r²SCAN on HSE06 geometries gives the V_Si–H_i pair in zinc-blende Si0.5Ge0.5 (F-43m, cubic) (an ordered alloy, charge -1, spin 1, about C3v symmetry, nucleus: Si with 4 Ge at 2.40 to 2.43 Å, 2.43 Å from the atom with the most spin, mean of 6 alike) (remark: the isotropic part lacks core polarization) a ²⁹Si isotropic hyperfine coupling constant of -16.0 MHz and an axial spin-dipolar term b of the ²⁹Si A-tensor (A∥ = a_iso + 2b) of -2.97 MHz.
PBE0-D3(BJ)//ωB97X-D3(BJ) gives the gas-phase ion-pair formation e⁻ + InMe2(NSi2H6) → InMe(NSi2H6)⁺ + CH3⁻ + e⁻ (remark: not checked against measurements) a thermodynamic energy threshold E_thr at 0 K of 9.00 eV.
r2SCAN gives Lu-doped ZnO (P63mc, 2.78% of Zn sites substituted, 1.2×10²¹ cm⁻³) (periodic array of neutral dopants, at the undoped r2SCAN lattice, no spin-orbit coupling) (remark: not checked against measurements) a band velocity at the Fermi surface normalized to the undoped band's (corrected for the dopant array's band folding) of 1, a spectral weight of the unfolded band at the Fermi surface of 99 %, a fraction of the band's weight on lutetium at the Fermi surface of 1.4 % and a wavefunction weight of the undoped band on the replaced atom at k_F of 1.2 %.
transition-state theory on ωB97M(2)//PBE0-D3(BJ) predicts that the gas-phase reaction Sr(dmap)2 + H2O → Sr(OH)(dmap) + Hdmap (dmap: 1-dimethylamino-2-propoxo) (remark: not checked against measurements; the saddle lies below the separated products; the reactants first form a complex; the barrier from the reactants' complex may be much higher) has a log10 of the effective first-order rate constant in s⁻¹ for 100 Pa of coreactant at 200 °C of 5.0, a log10 of the effective first-order rate constant in s⁻¹ for 100 Pa of coreactant at 300 °C of 5.9 and a log10 of the effective first-order rate constant in s⁻¹ for 100 Pa of coreactant at 400 °C of 6.5.
LDA gives Te-doped tetragonal ZrO2 (P42/nmc) with 3.12% of the cation sites substituted (stress-free, one quasi-random Zr31TeO64 cell) (remark: the same calculation in r2SCAN+rVV10 missed its lab check) a direction-averaged clamped-strain static permittivity of 49.0, a smallest principal component of the clamped static dielectric tensor of 27.1, an intermediate principal value of the clamped static dielectric tensor of 53.4 and a largest principal static relative permittivity ε^S of 66.6.
r²SCAN+rVV10 gives a full inhibitor layer of trichloro(propyl)silane (bound by Si(nPr)Cl3 → SiC3H7* + 3 Cl*) on bare Mo(110) surface (1.54 nm² cell, 2.0 molecules per nm²) (remark: this method missed its lab check on layers' densities and losses; the first product reacted further) a mean energy of reaction per molecule of -5.55 eV and a reaction energy of putting back the most weakly held molecule of -5.02 eV.
DLPNO-CCSD(T)/CBS//B3LYP-D4 plus ωB97M-V/SMD solvation predicts that the aqueous cleavage of the Si-Si bond of SiH2(OH)-SiH2PH2 (a cluster model of phosphorus-doped silicon) by HF2⁻ (3 further explicit waters, etchant at 1 mol/L, associative path) (remark: this method missed its lab check; in ωB97M-V/SMD it lies below a neighboring minimum, so is no barrier from that side) has a Gibbs energy ΔG of transition state 3 (involving 3 hydrogen transfers) at 25 °C referenced to the reactants at infinite separation of 54.9 kJ mol⁻¹.
HSE06 gives the V_Zn–H_i pair in IGZO (P2/m, monoclinic) (Ga and Zn ordered in rows, charge 0, spin 1/2, about C1 symmetry, nucleus: In with 6 O at 2.14 to 2.24 Å, 3.08 Å from the atom with the most spin) (remark: this charge is never the stable one; the isotropic part lacks core polarization) a smallest-magnitude principal value of the ¹¹⁵In hyperfine tensor of -19.0 MHz, a principal ¹¹⁵In hyperfine coupling constant of intermediate magnitude of -19.5 MHz and a largest-magnitude principal value of the ¹¹⁵In hyperfine tensor of -21.3 MHz.
LC-ωPBE-D3(BJ)/SMD//B3LYP-D4 with no outer waters predicts that the aqueous conversion of [WO3(OH)]⁻ (tetrahedral, singlet) to [WO2(OH)3]⁻ (trigonal bipyramidal, singlet) (balanced by liquid water) (remark: not checked against measurements) has a ΔG⦵ at 25 °C of 19.2 kJ mol⁻¹.
r²SCAN+rVV10 gives the reaction [S]* + SiH(NMe2)3 → NMe2* + [S]SiH(NMe2)2* (SiH(NMe2)3 = tris(dimethylamino)silane) at a full inhibitor layer of butanethiol (bound by BuSH → C4H9* + S* + ½ H2; 2.7 per nm²) on bare W(110) surface (1.48 nm² cell) (remark: not checked against measurements; an unconfirmed saddle) a transition-state energy relative to the separated reactants of 2.30 eV and an activation energy E_a referenced to the adsorbed state of 3.17 eV.
LAK + defect scattering theory gives Cl on Al's site in Al5W (P6322) (the 2b Al site) (remark: not checked against measurements; only the initial slope, as a whole at.% may add far less) a direction-averaged residual resistivity per atomic percent in the dilute limit of 15.6 μΩ cm per at.%.
RPBE predicts that boron arsenide (F-43m, cubic) (in tension along [100], other stresses relaxed) (remark: the same calculation in r2SCAN missed its lab check) has an ideal tensile strength (first maximum of the true stress) of 45.5 GPa.
r²SCAN+rVV10 gives the ligand transfer F* + HCOOH → HCOO* + HF, which hands HCOO to a top Al atom (originally bonded to 3 O and 3 F) on fluorinated α-Al2O3(0001), with 15.3 F per nm² (1.37 nm² cell) (remark: not checked against measurements) an adsorption energy of the reactant in the initial state, negative when bound of -0.28 eV.
harmonic transition-state theory on r²SCAN+rVV10//rev-vdW-DF2 gives Al(CH3)3* → Al(CH3)2* + CH3* on the Al/Sc-terminated Al3Sc(111) surface with 16.4 preadsorbed Al atoms/nm² (1.16 nm² cell) (remark: the same calculation in rev-vdW-DF2 missed its lab check on clean surfaces' barriers; the surface itself rearranges; the layer rearranges into a lower form than its reference; an adsorbed state may be short-lived; only an estimate, as no saddle converged) a log10(k_rev/s⁻¹) at 300 °C, per site at unit coverages of 10.6.
PBE0-D3(BJ)/SMD//B3LYP-D4 gives the aqueous cleavage of the Si-Ge bond of SiF3-GeH3 (a cluster model of SiGe) by water (3 further explicit waters, in pure water, associative path) (remark: this method missed its lab check; ωB97M-V's barriers for Ge and SiGe are far above those from measured etch rates) a maximum Gibbs energy rise from the reactants or any minimum to a later transition state at 25 °C of 75.2 kJ mol⁻¹ and a base-10 logarithm of the per-bond Eyring rate (s⁻¹) in neat water at 25 °C of -0.4.
r²SCAN ΔSCF on r²SCAN+rVV10 geometries gives a C atom (in C4H10AlO; bonded to 3 H and Al) of the adsorbed product of the step Si-H* + AlMe2(OiPr) → Si-AlMe(OiPr)* + CH4 on Si(100)-(2×1) with the dangling bond of every dimer atom saturated by one H (coverage 0.85 per nm²) (remark: not checked against measurements; the product may have lower forms) a C 1s XPS chemical shift vs. gas-phase DMAI (its C bonded to 3 H and Al) of -1.17 eV, an initial-state part of the C 1s shift (relative to C bonded to 3 H and Al in gaseous AlMe2(OiPr)) of 0.43 eV and a final-state (screening) part of the C 1s shift (relative to C bonded to 3 H and Al in gaseous AlMe2(OiPr)) of -1.60 eV.
r²SCAN-D4//ωB97X-D3(BJ) gives the gas-phase dissociative electron attachment e⁻ + Li(MeCp) → Li⁻ + MeCp (remark: not checked against measurements) a thermodynamic energy threshold E_thr at 0 K of 2.84 eV.
RPBE + Boltzmann transport with electron-phonon scattering predicts that LiPt (P-6m2, hexagonal) (remark: the same calculation in r2SCAN missed its lab check on Hall coefficients for a constant mean free path; so anisotropic that a polycrystal's value can lie far from the mean) has a normal Hall coefficient at 295 K (low field along a, negative for n-type conduction) of -1.16 ×10⁻¹⁰ m³/C, an initial slope dρ_H/dB of the ordinary Hall resistivity at 295 K for B ∥ c (negative if electron-like) of 2.32 ×10⁻¹⁰ m³/C and an ordinary ⟨R_H⟩ (295 K, B → 0, orientation average) of 0.005 ×10⁻¹⁰ m³/C.
B2GP-PLYP-D3(BJ)//ωB97X-D3(BJ) gives the vapor-phase elimination of atomic H from BHCl to give BCl (remark: not checked against measurements) a D_0 of 2.77 eV.
CCSD(T)//ωB97X-D3(BJ) gives the gas-phase ion-pair formation e⁻ + Ti(OMe)3 → Ti(OMe)2⁺ + OCH3⁻ + e⁻ (remark: not checked against measurements) a thermodynamic energy threshold E_thr at 0 K of 9.66 eV.
rev-vdW-DF2 predicts that Ir(CH3CH(CH2)CH3)(CO)3 adsorbed on Al/Ir-terminated IrAl(110) has a maximum C-O bond length within the adsorbate of 1.18 angstrom.
HSE06 (partly with r²SCAN force constants) + T-matrix and Boltzmann transport gives Al_i in gallium(III) arsenide (charge +3, no free-carrier scattering) (remark: the same calculation in r2SCAN missed its lab check on dopants that give free carriers; the defect's scattering is probably a little low) a lattice contribution to the thermal conductivity at 300 K with 1 × 10¹⁷ defects per cm³ of 46.1 W/m·K, a κ_L at 300 K with 1 × 10¹⁸ defects/cm³ of 45.7 W/m·K, a κ_L at 300 K with 1 × 10¹⁹ defects/cm³ of 41.9 W/m·K, a phonon thermal conductivity at 300 K and a defect density of 1 × 10²⁰ cm⁻³ of 27.5 W/m·K and a lattice thermal conductivity at 300 K for a defect concentration of 1 × 10²¹ cm⁻³ of 13.2 W/m·K.
HSE06 on r²SCAN geometries gives an O atom (bonded to 2 Ga and 1 Zn; 3.62 Å from the defect) at an O vacancy (charge +2; the missing O was bonded to 2 Ga and 2 Zn; nearest metals Ga at 2.5 Å, Zn at 2.6 Å, Zn at 3.0 Å, Ga at 3.1 Å and Zn at 3.1 Å) in amorphous gallium zinc oxide with an atomic Ga:Zn ratio of 1:1 (remark: such values missed their lab check; a learned potential made the glass) a ¹⁷O C_Q of 7.07 MHz.
r²SCAN molecular dynamics gives the recoil ejection of F from the surface of rearranged form of amorphous SiO2 with OH, then modified (added HF: 0.7 per nm²) (kick along the outward normal to the F atom, which has 1 F-Si bond to the surface and lies 1.47 Å below the highest atom, 1.45 nm² cell at 0 K, one trajectory after a recoil of 9.178 eV) (remark: a learned potential made the glass) a local magnetic moment in the atomic spheres of the F at 5.75 fs of 0.00 Bohr magnetons, a local magnetic moment in the atomic spheres of the F at 12.3 fs of 0.00 Bohr magnetons, a local magnetic moment in the atomic spheres of the F at 18.69 fs of 0.00 Bohr magnetons, a local magnetic moment in the atomic spheres of the F at 27.52 fs of 0.41 Bohr magnetons, a local magnetic moment in the atomic spheres of the F at 38.02 fs of 0.53 Bohr magnetons and a local magnetic moment in the atomic spheres of the F at 50.02 fs of 0.53 Bohr magnetons.